Simulation summary

w-AlN, As-for-N substitution, net spin 1 μB at charge +1 and 0 μB at charge 0 | DD-r²SCAN (remark: such values missed their lab check) | Franck–Condon shift d_FC in charge state +1, from the geometry of charge state 0: 0.77 eV | Huang–Rhys factor in charge state +1, starting from the geometry of charge state 0: 16 | effective vibrational energy ħΩ of the charge +1 state along the +1/0 configuration coordinate: 41 meV | Franck–Condon shift d_FC in charge state 0, from the geometry of charge state +1: 0.91 eV | Huang–Rhys factor in charge state 0, starting from the geometry of charge state +1: 16 | effective vibrational energy ħΩ of the charge 0 state along the +1/0 configuration coordinate: 51 meV
diamond cubic Si (space group Fd-3m, no. 227), substitutional N atom adjacent to a substitutional B atom, net spin 0 μB at charge 0 and 1 μB at charge -1 | DD-r²SCAN (remark: such values missed their lab check) | Franck–Condon shift d_FC in charge state 0, from the geometry of charge state -1: 0.08 eV | Huang–Rhys factor in charge state 0, starting from the geometry of charge state -1: 2.3 | effective vibrational energy ħΩ of the charge 0 state along the 0/-1 configuration coordinate: 36 meV | Franck–Condon shift d_FC in charge state -1, from the geometry of charge state 0: 0.07 eV | Huang–Rhys factor in charge state -1, starting from the geometry of charge state 0: 2.1 | effective vibrational energy ħΩ of the charge -1 state along the 0/-1 configuration coordinate: 33 meV